First-principles data

| Compound | Space group | System | Functional | Remark | Result | observed |
|---|---|---|---|---|---|---|
| AlIn2GaO6 | P-6m2 | on the lattice of ScIn2GaO6 | HSE06 | - | calculated band gap 2.88 eV | - |
| monoclinic W2TaMo3 | P2/m, monoclinic | - | r²SCAN | - | volume per atom 16.1 Å^3/atom | - |
| hexagonal LiIBr2 | P63/mmc, hexagonal | - | BEEF-vdW | - | electron effective mass 0.38 m_e | - |
| Rb3Ag3Sb2 | R-3m | - | OFR2 | - | heat of formation -0.36 eV/atom | - |
| tetragonal Sn4GeTe5 | I4, tetragonal | - | DD-RSH-CAM | - | calculated Eg (direct) 0.619 eV | - |
| orthorhombic AlCoCuNi | Pmmm, orthorhombic | - | WC | - | near-Fermi-level density of states (DOS, window half-width ≈ 0.2 eV) 0.748 states/eV per atom; average Fermi velocity 2.414 10⁵ m/s; spin polarization ratio near the Fermi energy -54.98 %; largest local magnetic moment (spin contribution) 0.720 μ_B | - |
| rhombohedral LaYO2 | R-3m, rhombohedral | - | SevenNet-0+D3(BJ) (machine-learned potential) | - | volume per atom 20.5 Å^3/atom | - |
| B20 CoSi | - | -1.5% [111] uniaxial strain | HISS | - | calculated band gap 0.00 eV | - |
| orthorhombic CsNa2Bi | Pmmn, orthorhombic | at 3 gigapascals | r²SCAN | doubtful: the result may have an error that comes from the set-up or the analysis | softest optical mode frequency at q = 0 (negative if unstable) 41.17 cm^-1 | - |
| K2AuBrCl3 | Amm2 | - | HSE06 | - | Hill shear modulus 6.32 GPa; modulus of elasticity (Hill average) 16.12 GPa; highest Γ-point phonon frequency of the simulation cell 264.9 cm^-1; excess enthalpy over a mechanical mixture of P4/mmm K2AuBr4 and P4/mmm K2AuCl4 -0.214 meV atom⁻¹; Poisson's ratio (Voigt–Reuss–Hill average) 0.275; polycrystalline longitudinal elastic wave velocity vl 2.434 km/s | - |
| tetragonal TaNbCo4Al6 | I4/mmm, tetragonal | at the lattice parameters of TaNbRh4Al6 | r²SCAN | - | softest optical mode frequency at q = 0 (negative if unstable) 101.2 cm^-1 | - |
| MoPt2-type VNi2 | - | - | PBEsol | - | near-Fermi-level density of states (DOS, window half-width ≈ 0.2 eV) 0.849 states/eV per atom; average Fermi velocity 3.507 10⁵ m/s | - |
| trigonal In2AlN3 | P-3m1, trigonal | (0001)-plane biaxial strain: +2.4%, cell clamped out of plane | r²SCAN | - | E_strained − E_unstrained 19.23 meV atom⁻¹; mean biaxial stress (tension positive) 11.28 GPa | - |
| tetragonal Ti4FeNi | P4/mmm, tetragonal | - | HSE12 | - | softest optical mode frequency at q = 0 (negative if unstable) 110.3 cm^-1 | - |
| monoclinic Hf2MoC3 | C2/m, monoclinic | - | r²SCAN | - | cell parameter a 5.561 angstrom; unit-cell edge length b 3.212 angstrom; lattice constant c 7.839 angstrom; calculated density 11.60 g/cc; average nearest-neighbor distance ⟨dNN⟩ 2.256 angstrom; Mo–neighbour distance averaged over the 6 closest atoms 2.223 angstrom | - |
| tetragonal AgCuZnGeSe4 | I-4, tetragonal | - | r²SCAN | - | hole effective mass mh* harmonically averaged over directions 0.205 m_e | - |
| monoclinic PbN3Cl | P21/m, monoclinic | +2.4% [001] uniaxial strain | LAK | - | calculated band gap 3.36 eV | - |
| LaPtP | P-6m2 | - | PBEsol | - | bulk modulus B0 126 GPa | - |
| HfSe2 | R-3m | - | sX-LDA | - | calculated band gap 0.66 eV | HfSe2 (CdI2 type, P-3m1): band gap 1.13 eV (indirect, optical absorption) |
| trigonal Zr6CN5 | P-31m, trigonal | - | PBEsol | - | room-temperature resistivity 21.3 μΩ-cm | - |
| rhombohedral SrCa3Ag6In2 | R3m, rhombohedral | - | r²SCAN | - | calculated density 6.400 g/cc; average nearest-neighbor distance ⟨dNN⟩ 3.052 angstrom; cell parameter a 5.862 angstrom; lattice constant c 28.37 angstrom; ⟨d⟩ from the In site to its 6 NNs 2.907 angstrom | - |
| Li2BaTiO4 | I-42m | - | PBEsol | without LO-TO splitting | highest optical phonon frequency at Γ 712 cm^-1 | - |
| WRu3 | P4/mmm | - | HSE06 | - | bulk modulus B0 348 GPa | - |
| monoclinic Sn4SSe2Te | P2/m, monoclinic | - | PBEsol | without LO-TO splitting | highest optical phonon frequency at Γ 159 cm^-1 | - |